At the DFT-PBEsol level, a C substitutional on P in La1 P2 Pd4 [P4_2/mnm, no. 136] (sublattice concentration 1/8) shows a substitution energy E_sub of 3.96 eV.
At the DFT-HSE06 level, a Ta substitutional on Te in a sheet of Se2 Te1 (sublattice concentration 1/16) (remark: doubtful) shows a substitution energy E_sub of -2.84 eV.
According to DFT (LDA), Pd substituting for Au in LiAuP2 [Cc] (1 in 10) (remark: doubtful: it includes the strain energy of another functional's geometry) has a substitution energy E_sub of 0.18 eV.
According to PET-OMat-S (machine-learned potential), Pd substituting for Ni in ScRhNiZn [F-43m] (1 in 8) has a substitution energy E_sub of -0.74 eV.
At the vdW-DF3-opt2 level, an In substitutional on Al (5-fold site) in Al3 La1 Si1 [I4mm, no. 107] (sublattice concentration 1/15) (remark: doubtful: it includes the strain energy of another functional's geometry) shows a substitution energy E_sub of 0.48 eV.
According to DFT-HSE06, a C substitutional on O (next to 4 La) in La2Zr2O7 pyrochlore (sublattice concentration 1/28) (remark: doubtful: the run may have ended in a false, metastable or unconverged electronic or spin state) has a substitution energy E_sub of 10.29 eV.
According to PET-OMAD-S (machine-learned potential), a Cl substitutional on S (3-fold site) in Chevrel-phase Mo6TlS8 (sublattice concentration 1/16) has a substitution energy E_sub of -0.25 eV.
According to optB88-vdW, a Sn substitutional on As (next to 1 As and 5 In) in ordered In0.5Ga0.5As [Amm2, no. 38] (sublattice concentration 1/24) (remark: doubtful: it includes the strain energy of another functional's geometry) has a substitution energy E_sub of 0.44 eV.
At the DFT-HSE06 level, an Al substitutional on Sn (next to 6 Pd and 3 Pt) in Pd1 Pt1 Sn1 [P-62m, no. 189] (sublattice concentration 1/9) (remark: doubtful: it includes the strain energy of another functional's geometry) shows a substitution energy E_sub of -0.82 eV.
According to DFT-PBEsol, Zn substituting for Ga (next to 2 N) in Ga4NAs3 [Amm2] (1 in 16) has a substitution energy E_sub of 0.09 eV.
At the DFT-HSE06 level, a Ru substitutional on Rh in Nb1 Ni2 Rh1 [Pmmn, no. 59] (sublattice concentration 1/8) shows a substitution energy E_sub of 0.54 eV.
At the AM05 level, a Pb substitutional on As (3-fold site) in As3 Se2 [R-3m, no. 166] (sublattice concentration 1/21) (remark: doubtful: it includes the strain energy of another functional's geometry) shows a substitution energy E_sub of -0.33 eV.
According to r2SCAN+rVV10, an Ir substitutional on Ni in Ni2 Si2 Zr1 [I4/mmm, no. 139] (sublattice concentration 1/10) has a substitution energy E_sub of -0.16 eV.
According to r2SCAN+SOC, a Pd substitutional on Ta in Ta2GaC MAX phase (sublattice concentration 1/16) (remark: doubtful: it includes the strain energy of another functional's geometry) has a substitution energy E_sub of 2.12 eV.
According to DFT-PBEsol, an Ag substitutional on Pd in Pd1 Sb1 V6 [Pm-3, no. 200] (sublattice concentration 1/4) has a substitution energy E_sub of 1.44 eV.
At the DFT-PBEsol level, Bi substituting for Sb (next to 2 Nb and 8 Ti) in Ti8Nb2CrSb5 [C2] (1 in 10) shows a substitution energy E_sub of 1.01 eV.
At the DFT-HSE06 level, a Br substitutional on S (site 2 of 3) in Ba2 S8 Sn3 [C2/m, no. 12] (sublattice concentration 1/16) (remark: doubtful: it includes the strain energy of another functional's geometry) shows a substitution energy E_sub of -0.04 eV.
At the DFT-r2SCAN level, Sr substituting for Cs in CsRbAs3 [Fmmm] (1 in 6) shows a substitution energy E_sub of 0.43 eV.
At the DFT (LDA) level, an As substitutional on Sb in C2 P1 Sb1 Sc4 [P-6m2, no. 187] (sublattice concentration 1/4) (remark: doubtful: it includes the strain energy of another functional's geometry) shows a substitution energy E_sub of -0.12 eV.
At the DFT-HSE06 level, an Y substitutional on Mg in B4 Mg1 [Pnma, no. 62] (sublattice concentration 1/8) (remark: doubtful: it includes the strain energy of another functional's geometry) shows a substitution energy E_sub of -0.67 eV.
At the DFT-PBEsol level, a B substitutional on N in N2 Ru1 [Pnnm, no. 58] (sublattice concentration 1/16) shows a substitution energy E_sub of 0.32 eV.
According to PET-OMat-S (machine-learned potential), a Br substitutional on S (site 1 of 3) in Pd1 S8 Ti4 [C2/m, no. 12] (sublattice concentration 1/16) has a substitution energy E_sub of -0.05 eV.
According to DFT-PBEsol, Mo substituting for Mn in MnAl6 [Cmcm] (1 in 4) has a substitution energy E_sub of 0.52 eV.
At the DFT-PBEsol level, a P substitutional on S (site 3 of 3) in S4 Sc8 Se3 [C2/m, no. 12] (sublattice concentration 1/8) shows a substitution energy E_sub of 0.65 eV.
According to SevenNet-l3i5 (machine-learned potential), Si substituting for Ti in rock-salt TiN [Fm-3m] (1 in 27) has a substitution energy E_sub of 3.48 eV.
According to DFT-PBEsol, a Zr substitutional on Sc (8-fold site) in Ag1 Pd1 Pt2 Sc4 [R-3m, no. 166] (sublattice concentration 1/16) has a substitution energy E_sub of 0.63 eV.
According to SOGGA11, a Sb substitutional on Pt (site 2 of 2) in Pt2 Se10 Ta2 Zr1 [P3m1, no. 156] (sublattice concentration 1/6) (remark: doubtful: it includes the strain energy of another functional's geometry) has a substitution energy E_sub of 0.58 eV.
At the DFT-PBEsol level, Se substituting for Cl in BaH2O7Cl2 [C2/c] (1 in 4) shows a substitution energy E_sub of -1.36 eV.
At the DFT-HSE06 level, a Bi substitutional on S (site 2 of 3) in Hg2 S3 Se3 Zn4 [P1, no. 1] (sublattice concentration 1/6) shows a substitution energy E_sub of 2.73 eV.
According to DFT (LDA), In substituting for Au in Ni2AuSe3 [P-3m1] (1 in 6) (remark: doubtful: it includes the strain energy of another functional's geometry) has a substitution energy E_sub of -1.28 eV.
At the SevenNet-0 (machine-learned potential) level, a Si substitutional on Ga (site 5 of 5) in ordered Sc0.125Ga0.625Al0.25N [Cm, no. 8] (sublattice concentration 1/10) shows a substitution energy E_sub of -1.02 eV.
At the DFT-PBEsol level, an O substitutional on H (1-fold site) in Ca4 H12 Rh3 [Im-3m, no. 229] (sublattice concentration 1/24) (remark: doubtful) shows a substitution energy E_sub of -3.44 eV.